Computed values

Zr$_2$Ni$_2$Ag (space group P4/mbm, #127) was studied in PET-OMat-S (machine-learned potential), where its bulk modulus equals 127 GPa.
Au$_2$Cu$_3$InSn$_6$ (space group R$\bar{3}$, #148) was studied in PET-OMat-S (machine-learned potential), where its bulk modulus equals 60 GPa.
Within GGA-PBEsol, Mn$_4$PdNi$_5$ (space group Pmmm, #47) is found to have a bulk modulus of 179 GPa.
FePt$_3$Cu$_2$ (space group Cmmm, #65) was studied in r²SCAN, where its bulk modulus equals 215 GPa.
Within GGA-PBEsol, Zr$_2$B (space group C2/m, #12) is found to have a bulk modulus of 131 GPa.
Mg$_5$LaY$_2$ (space group I4/mmm, #139) was studied in PET-OMAD-S (machine-learned potential), where its bulk modulus equals 37 GPa.
Pt$_3$Ni$_5$ (space group Cmmm, #65) was studied in EAM (force field), where its bulk modulus equals 207 GPa.
Within GGA-PBEsol, CdZn$_4$S$_2$Te$_3$ (space group R3m, #160) is found to have a bulk modulus of 56 GPa.
Hf$_2$Zr$_2$GaSi (space group C2, #5) was studied in r²SCAN, where its bulk modulus equals 127 GPa.
Ta8Ru (space group I4/mmm) was studied in MACE-MPA-0 (machine-learned potential), where its bulk modulus equals 235 GPa.
MgBeSi2As3P (space group P1) was studied in r²SCAN, where its bulk modulus equals 78 GPa.
Within PET-OMat-S (machine-learned potential), CuInSn$_2$ (space group P4/mmm, #123) is found to have a bulk modulus of 46 GPa.